Task: estimate the transition-state theory on r2SCAN+rVV10 result for bis(cyclopentadienyl)dimethylhafnium adsorbed on amorphous Si3N4 film surface with NH2 and NH site densities of 4.3 and 4.3 nm⁻², respectively (surface cell area 1.16 nm²) (remark: not checked against measurements; one patch of a glass that a learned potential made; the slab has a lower form).
Answer: Arrhenius Ea for molecular desorption at 250 °C 0.75 eV, lg(A/s⁻¹) for desorption of the undissociated molecule, T = 250 °C 17.7, base-10 logarithm of the rate constant for desorption of the intact molecule in s⁻¹ at 150 °C 8.7, base-10 logarithm of the rate constant for desorption of the intact molecule in s⁻¹ at 250 °C 10.4, base-10 logarithm of the rate constant for desorption of the intact molecule in s⁻¹ at 350 °C 11.6 and base-10 logarithm of the rate constant for desorption of the intact molecule in s⁻¹ at 450 °C 12.4

Task: estimate the transition-state theory on rev-vdW-DF2//r2SCAN+rVV10 result for MoCl5 adsorbed on a full inhibitor layer of pinacolborane (bound by HBpin → BC6H12O2* + ½ H2; 2.6 per nm²) on clean Mo(110) (surface cell area 1.54 nm²) (remark: not checked against measurements; each molecule is taken to wait as the bound ion; the adsorbed precursor is ionized, so this holds only at about one per cell; with estimated vibrations).
Answer: Arrhenius Ea for molecular desorption at 400 °C 1.65 eV, base-10 logarithm of the rate constant for desorption of the intact molecule in s⁻¹ at 250 °C 0.9, base-10 logarithm of the rate constant for desorption of the intact molecule in s⁻¹ at 400 °C 4.5 and base-10 logarithm of the rate constant for desorption of the intact molecule in s⁻¹ at 550 °C 6.7

Task: estimate the transition-state theory on optB88-vdW//r2SCAN+rVV10 result for trichloro(cyclopentadienyl)hafnium adsorbed on a full inhibitor layer of bis(dimethylamino)dimethylsilane (bound by SiMe2(NMe2)2 → SiC6H17N2* + ½ H2; 1.9 per nm²), less one molecule per cell, on bare Ru(0001) (1.57 nm² cell) (remark: not checked against measurements; with estimated vibrations).
Answer: Arrhenius Ea for molecular desorption at 250 °C 1.97 eV, base-10 logarithm of the rate constant for desorption of the intact molecule in s⁻¹ at 150 °C -4.3, base-10 logarithm of the rate constant for desorption of the intact molecule in s⁻¹ at 250 °C 0.2 and base-10 logarithm of the rate constant for desorption of the intact molecule in s⁻¹ at 350 °C 3.2

Task: estimate the transition-state theory on rev-vdW-DF2//r2SCAN+rVV10 result for HfCl4 adsorbed on a full inhibitor layer of trimethoxy(propyl)silane (bound by Si(nPr)(OMe)3 + H* → SiC5H13O2* + CH4O; 1.8 per nm²), less one molecule per cell, on TiN(111) capped by 1 ML O in the next-layer N positions, with one in three O bearing H (surface cell area 1.62 nm²) (remark: not checked against measurements; with estimated vibrations).
Answer: Arrhenius Ea for molecular desorption at 250 °C 1.37 eV, base-10 logarithm of the rate constant for desorption of the intact molecule in s⁻¹ at 150 °C 2.3, base-10 logarithm of the rate constant for desorption of the intact molecule in s⁻¹ at 250 °C 5.4 and base-10 logarithm of the rate constant for desorption of the intact molecule in s⁻¹ at 350 °C 7.6

Q: What does transition-state theory on optB88-vdW//r2SCAN+rVV10 give for methoxo(methyl)bis(methylcyclopentadienyl)hafnium adsorbed on a full inhibitor layer of acetic acid (bound by AcOH + OH* → C2H3O2* + H2O; 6.7 per nm²) on a-HfO2 with a surface OH coverage of 6.7 per nm² (surface cell area 1.19 nm²) (remark: not checked against measurements; one patch of a glass that a learned potential made; with estimated vibrations)?
A: The Arrhenius Ea for molecular desorption at 250 °C is 1.04 eV, the base-10 logarithm of the rate constant for desorption of the intact molecule in s⁻¹ at 150 °C is 6.4, the base-10 logarithm of the rate constant for desorption of the intact molecule in s⁻¹ at 250 °C is 8.8 and the base-10 logarithm of the rate constant for desorption of the intact molecule in s⁻¹ at 350 °C is 10.4.

Q: What does transition-state theory on optB88-vdW//r2SCAN+rVV10 give for bis(acetylacetonato)dicarbonylruthenium adsorbed on a full inhibitor layer of acetic acid (bound by AcOH + OH* → C2H3O2* + H2O; 3.4 per nm²), less one molecule per cell, on amorphous SiO2 with 4.1 OH per nm² (1.45 nm² cell) (remark: not checked against measurements; one patch of a glass that a learned potential made; the slab has a lower form; with estimated vibrations)?
A: The Arrhenius Ea for molecular desorption at 250 °C is 1.17 eV, the base-10 logarithm of the rate constant for desorption of the intact molecule in s⁻¹ at 150 °C is 4.8, the base-10 logarithm of the rate constant for desorption of the intact molecule in s⁻¹ at 250 °C is 7.5 and the base-10 logarithm of the rate constant for desorption of the intact molecule in s⁻¹ at 350 °C is 9.2.

Task: estimate the transition-state theory on HSE06-D3(BJ)//r2SCAN+rVV10 result for tricarbonyl(cycloheptatriene)molybdenum adsorbed on a-Al2O3 with a surface OH coverage of 7.2 per nm² (surface cell area 1.11 nm²) (remark: not checked against measurements; one patch of a glass that a learned potential made; the slab has a lower form).
Answer: Arrhenius Ea for molecular desorption at 250 °C 1.08 eV, base-10 logarithm of the rate constant for desorption of the intact molecule in s⁻¹ at 150 °C 6.0, base-10 logarithm of the rate constant for desorption of the intact molecule in s⁻¹ at 250 °C 8.4, base-10 logarithm of the rate constant for desorption of the intact molecule in s⁻¹ at 350 °C 10.1 and base-10 logarithm of the rate constant for desorption of the intact molecule in s⁻¹ at 450 °C 11.3

Task: estimate the transition-state theory on r2SCAN+rVV10 result for bis(ethylcyclopentadienyl)ruthenium adsorbed on a full inhibitor layer of pyridine (bound by pyridine → C5H4N* + ½ H2; 4.7 per nm²), less one molecule per cell, on clean W(110) (surface cell area 1.48 nm²) (remark: not checked against measurements; with estimated vibrations).
Answer: Arrhenius Ea for molecular desorption at 250 °C 1.19 eV, lg(A/s⁻¹) for desorption of the undissociated molecule, T = 250 °C 18.2, base-10 logarithm of the rate constant for desorption of the intact molecule in s⁻¹ at 150 °C 4.0, base-10 logarithm of the rate constant for desorption of the intact molecule in s⁻¹ at 250 °C 6.8 and base-10 logarithm of the rate constant for desorption of the intact molecule in s⁻¹ at 350 °C 8.6

Task: estimate the transition-state theory on optB88-vdW//r2SCAN+rVV10 result for RuO4 adsorbed on a full inhibitor layer of pyridine (bound by pyridine → C5H4N* + ½ H2; 4.7 per nm²), less one molecule per cell, on bare Cu(111) (1.48 nm² cell) (remark: not checked against measurements; with estimated vibrations).
Answer: Arrhenius Ea for molecular desorption at 250 °C 2.89 eV, base-10 logarithm of the rate constant for desorption of the intact molecule in s⁻¹ at 150 °C -17.4, base-10 logarithm of the rate constant for desorption of the intact molecule in s⁻¹ at 250 °C -10.8 and base-10 logarithm of the rate constant for desorption of the intact molecule in s⁻¹ at 350 °C -6.4

Q: What does transition-state theory on r2SCAN+rVV10 give for tetrakis(dimethylamido)hafnium adsorbed on a full inhibitor layer of acetylacetone (enol) (bound by Hacac + OH* → C5H7O2* + H2O; 2.0 per nm²) on a-TiO2 with a surface OH coverage of 4.1 per nm² (surface cell area 1.46 nm²) (remark: not checked against measurements; one patch of a glass that a learned potential made; with estimated vibrations)?
A: The Arrhenius Ea for molecular desorption at 250 °C is 1.19 eV, the lg(A/s⁻¹) for desorption of the undissociated molecule, T = 250 °C is 23.9, the base-10 logarithm of the rate constant for desorption of the intact molecule in s⁻¹ at 150 °C is 9.7 and the base-10 logarithm of the rate constant for desorption of the intact molecule in s⁻¹ at 250 °C is 12.5.

Q: What does transition-state theory on r2SCAN+rVV10 give for HfCl4 adsorbed on a full inhibitor layer of butylphosphonic acid (bound by BuPO3H2 + H* → PC4H10O3* + H2; 5.1 per nm²), less one molecule per cell, on Si(100)-(2×1) with H-Si-Si-H surface dimers (one H per dimer atom) (surface cell area 1.18 nm²) (remark: not checked against measurements; with estimated vibrations)?
A: The Arrhenius Ea for molecular desorption at 250 °C is 0.98 eV, the lg(A/s⁻¹) for desorption of the undissociated molecule, T = 250 °C is 17.4, the base-10 logarithm of the rate constant for desorption of the intact molecule in s⁻¹ at 150 °C is 5.7, the base-10 logarithm of the rate constant for desorption of the intact molecule in s⁻¹ at 250 °C is 7.9 and the base-10 logarithm of the rate constant for desorption of the intact molecule in s⁻¹ at 350 °C is 9.4.